Computed values

RPBE ΔSCF on r2SCAN+rVV10 geometries run on bare cubic TaN(100), distorted, surface Ta atom (bonded to 5 N, and to O of the adsorbate; 0.5 Å below the adsorbate-free surface's top heavy atom) beside reacted SOCl2 (split into OS (on Ta) and 2 × Cl (on Ta)), coverage 0.65 per nm² (remark: its lab check passed, but had no case like this; the thin slab distorts; the surface is metastable, as it has a lower form; the slab is probably too thin, so it may be 0.4 eV off; its calibration, in a metal, may not carry over; other products may be lower) finished: binding energy of the Ta 4f7/2 photoemission line (zero at the Fermi level, calibrated using one measured line) = 23.94 eV
RPBE ΔSCF on r2SCAN+rVV10 geometries run on clean Ta(110) surface, surface Ta atom (bonded to H and 10 Ta; level with the adsorbate-free surface's top heavy atom; one of 4 alike) beside reacted SiH4 (split into SiH (on Ta) and 3 × H (on Ta)), surface coverage 0.81 nm⁻² (remark: its lab check passed, but had no case like this; other products may be lower) finished: binding energy of the Ta 4f7/2 photoemission line (zero at the Fermi level, calibrated using one measured line) = 21.86 eV, Ta 4f7/2 core-level shift with respect to the substrate line = 0.30 eV